Calculated properties

## GaNb₅ (space group No. 10)
r²SCAN results
remark: without LO-TO splitting
highest zone-center phonon: 241 cm⁻¹